With DFT-r2SCAN, we obtain for SbB4As3O16 [I-4] a G of 39 GPa and a Young's modulus (Y) of 95 GPa.
With DFT-r2SCAN, we obtain for ScIn3S6 [R3] a G of 30 GPa and a Young's modulus (Y) of 80 GPa.